First-principles data

inverse Heusler Ti2FeGa, -1.2% [111] uniaxial strain
functional: DFT (PBEsol)
density of states within about 0.2 eV of the Fermi level: 1.620 states/eV per atom
mean Fermi velocity: 1.535 10⁵ m/s
energy relative to the unstrained cell: 0.990 meV/atom
uniaxial stress, positive in tension: -1.918 GPa

monoclinic HfZr2VN4 (Cm, no. 8), -0.75% [100] uniaxial strain
functional: HISS
net moment: 0.00 μB per atom

MgPd2Ag (Fm-3m)
functional: OFR2
energy of formation: -0.40 eV per atom

orthorhombic TiNbMo5 (Fmm2, no. 42)
functional: MACE-MPA-0 (machine-learned potential)
bulk modulus: 242 GPa

NbW6Al (P4/mmm)
functional: MACE-MPA-0 (machine-learned potential)
energy of formation: 0.04 eV per atom

monoclinic Sr2Ca4SeTe5 (C2/m, no. 12), +1% [010] uniaxial strain
functional: hybrid DFT (HSE06)
calculated band gap: 2.35 eV

cubic TlPtF3 (Pm-3m, no. 221)
functional: sX-LDA
calculated band gap: 0.00 eV

triclinic C14H14N4O4 (P-1, no. 2), under 2 GPa
functional: DFT (LDA)
calculated band gap: 1.41 eV